Simulation summary

Compound, Symmetry, Case, Theory, Remark, Energy of formation [eV per atom]
Ba-Ni compound Ba3Ni, Cmmm, -, MACE-MPA-0 (machine-learned potential), -, 0.06
Cd2In3MnS8, R-3m, -, DFT-r2SCAN, -, -0.80
Ga2InNAs2, P3m1, -, DFT-HSE06, doubtful: it includes the strain energy of another functional's geometry, -0.02
hafnium titanium sulfide HfTiS4, C2/m, -, BEEF-vdW, -, -1.48
Sr2Y4Au4ZnAgIn6, Imm2, -, DFT-r2SCAN, -, -0.71
Mn-Fe-In compound MnFeIn, Pnma, -, DFT-PBEsol, -, 0.26
potassium molybdenum fluoride K2MoF6, P-3m1, -, DFT (LDA), -, -2.89
Hf2SnGeO8, Pmmn, -, SevenNet-0 (machine-learned potential), -, -2.57
CaTiIrGa, F-43m, -, DFT-r2SCAN, -, -0.49
PbZn4Se5, I-4m2, -, PET-MAD-S 1.6 (machine-learned potential), -, -0.74
Al3B3Sb4As2, P3m1, -, DFT (LDA), -, 0.21
nickel gallium sulfide Ni2GaS3, Cm, Cm ordering, PET-OMat-S (machine-learned potential), -, -0.47